Simulation summary

| compound | space group | theory | result |
|---|---|---|---|
| Na₂SrSiO₄ | I-42m | OFR2 | formation energy -2.48 eV/atom |
| ZnHgS₂ | I-42d | GLLB-SC | electron effective mass 0.12 m_e |
| HfCu₂Zn | Fm-3m | DFT-PBEsol | elastic constant C44 74.14 GPa; Poisson's ratio (Hill average) 0.354; longitudinal speed of sound in a polycrystal 4.374 km/s; transverse speed of sound in a polycrystal 2.081 km/s; elastic Debye temperature 288.6 K |
| TaVGa | Imma | LDA (VWN) | density of states within about 0.2 eV of the Fermi level 0.748 states/eV per atom |